DFT results

Compound & Symmetry & Case & Method & Result \\
\hline
Mo2RuIr5Al4 & I4/mmm & under uniaxial strain of +1.6% in the [100] direction & r2SCAN meta-GGA & mean density of states in a window of roughly ±0.4 eV centred on E_F 0.284 states/eV per atom; strain-induced change in total energy 4.106 meV atom⁻¹; uniaxial stress σ (positive in tension) 5.873 GPa \\
BaMgPt2In & F222 & - & mBEEF & mean density of states in a window of roughly ±0.4 eV centred on E_F 0.476 states/eV per atom \\